a-Si0.78Zr0.22O0.35N1.1 by r²SCAN (remark: a learned potential made the glass) => static dielectric constant 11.7
a-Si0.51Al0.38B0.11O0.86N0.6 by r²SCAN (remark: a learned potential made the glass) => static dielectric constant 7.06
a-Zn0.5In0.32Ga0.18O1.25 by r²SCAN (remark: a learned potential made the glass) => static dielectric constant 13.8
a-Si0.68Ca0.32O0.52N0.78 by r²SCAN (remark: a learned potential made the glass) => static dielectric constant 10.1
a-Hf0.67Zr0.33O1.61N0.26 by r²SCAN (remark: a learned potential made the glass) => static dielectric constant 21.1
a-Al2O3-MgO-B2O3 (40 mol% MgO and 5.6 mol% B2O3, balance Al2O3) by r²SCAN (remark: a learned potential made the glass) => static dielectric constant 8.36
a-Se72Ge22Sb6 by r²SCAN (remark: a learned potential made the glass) => static dielectric constant 10.3
a-Al2O3-ZrO2-La2O3-Sc2O3 (27.8 mol% Al2O3, 14.3 mol% La2O3 and 8.3 mol% Sc2O3, balance ZrO2) by r²SCAN (remark: a learned potential made the glass) => static dielectric constant 17.9